Simulation summary

crystal, space group, method, result
rhombohedral In₄Ga₃N₆Sb, R3m, SevenNet-l3i5 (machine-learned potential), bulk modulus 101 GPa
triclinic C₆H₁₀Cl₄N₄Ni, P1̄, HSE06+D3, theoretical smallest direct gap 3.780 eV